formula	space group	theory	remark	E_form [eV per atom]	measured
HfTi2SiO8	P2/m, no. 10	PW91	doubtful: it includes the strain energy of another functional's geometry	-2.97	-
IrPt3GeSi3	Pm, no. 6	optB88-vdW	-	-0.53	-
B2 ruthenium aluminide	-	PBE	-	-0.65	formation enthalpy -120 kJ/mol, or -0.64 eV/atom
TiPdGe	P-62m	PBEsol	doubtful: it includes the strain energy of another functional's geometry	-0.70	-
Mg3Cd2Zn3Te8	Cmm2	PBEsol	-	-0.54	-
Ga4B3Sb7	R3m, no. 160	PBEsol	-	0.25	-
GeBiSbSe4	I-4m2, no. 119	PET-OMat-S (machine-learned potential)	-	-0.18	-
CrTiWN3	P3m1, no. 156	r²SCAN	doubtful: it includes the strain energy of another functional's geometry	-0.68	-